Calculated properties

Task: estimate the optB88-vdW//rev-vdW-DF2 result for SiCl-covered Rh(211) (slab cell with a surface area of 1.07 nm²) (remark: the surface itself rearranges; at best metastable in rev-vdW-DF2; a forced packing, past saturation).
Answer: Ē_f per adsorbate (θ = 13.1 nm⁻², zero of energy: SiH₄(g), HCl(g), H₂(g)) -1.83 eV

Q: What does scalar-relativistic r2SCAN give for an isolated pair of neutral Si and Cr atoms (lowest electronic state found, relative to the separate atoms) (remark: not checked against measurements)?
A: The two-body interaction energy at 1 Å separation is 63.49 eV, the two-body interaction energy at 1.1 Å separation is 39.53 eV, the two-body interaction energy at 1.2 Å separation is 24.58 eV, the two-body interaction energy at 1.3 Å separation is 15.31 eV, the two-body interaction energy at 1.4 Å separation is 9.401 eV and the two-body interaction energy at 1.5 Å separation is 5.516 eV.

Task: estimate the DFT-r2SCAN result for a Ga atom (bonded to 5 O; 3.56 Å from the defect) at an O vacancy holding two H (charge 0; as two H on metals; the missing O was bonded to 4 In; nearest metals In at 2.1 Å, In at 2.2 Å, In at 2.6 Å, In at 2.6 Å and In at 3.3 Å) in a-In–Ga–Zn–O with cation ratio In:Ga:Zn = 4:2:3 (remark: such values missed their lab check; a learned potential made the glass).
Answer: ⁷¹Ga NMR quadrupolar coupling parameter C_Q 15.9 MHz and electric-field-gradient (EFG) asymmetry η 0.83

Task: estimate the r2SCAN+rVV10 result for Sr-doped, O-deficient tetragonal Hf₀.₅Zr₀.₅O₂ (P42/nmc) with Sr on 9.38% of cation sites and compensating vacancies on 4.69% of O sites (fully relaxed Zr₁₅Hf₁₄Sr₃O₆₁ supercell, one special quasi-random structure) (remark: the tetragonal cell is distorted, and is tetragonal only on average; nearer to cubic than to tetragonal).
Answer: effective coordination number of O 3.4 and average bond length lav of O 2.156 Å

Q: What does r2SCAN+rVV10 give for layered hexagonal GaN (layers constrained to be planar) co-doped with 2.08% Mg on the cation sublattice and 2.08% O on the anion sublattice (fully relaxed Ga₄₇MgN₄₇O supercell, one special quasi-random structure) (remark: not checked against measurements)?
A: The lattice parameter a is 3.305 Å and the unit-cell dimension along the c axis is 4.696 Å.

Task: estimate the transition-state theory on rev-vdW-DF2//r2SCAN+rVV10 result for the reaction HfI4 → HfI3* + I* at a full inhibitor layer of butanethiol (bound by BuSH → C4H9* + S* + ½ H2; 2.7 per nm²) on clean (110) surface of tungsten (A = 1.48 nm², P = 10 Pa) (remark: not checked against measurements; from a constrained structure, not a true saddle; the inhibitors move aside, over an unknown barrier; the top may be a constrained point on the way into the layer; with estimated vibrations).
Answer: Arrhenius parameter Ea for the rate constant from the adsorbed state at 250 °C 0.60 eV, log10 of the rate constant from the adsorbed state in s⁻¹ at 250 °C 6.4, log10 of the back-reaction rate constant in s⁻¹ at 250 °C 0.3 and log10(r_fwd / s⁻¹) per site at 250 °C, reverse reaction neglected -2.5

Q: What does r2SCAN-D4//ωB97X-D3(BJ) give for gaseous PdO2 (name: palladium dioxide) (remark: not checked against measurements; a ground state's spin is unsure)?
A: The VIE is 10.21 eV, the first adiabatic ionization energy is 10.26 eV, the electron affinity E(optimized neutral) − E(optimized anion) is 2.97 eV and the vertical detachment energy of the anion is 2.98 eV.

Q: What does DFT-PBEsol give for a Pt adatom on bare TiN(100) (without surface reaction) (remark: the same calculation in r2SCAN+rVV10 missed its lab check; the program warned about an electronic state)?
A: The Eb = E_slab + E_atom − E_slab+atom is 4.32 eV.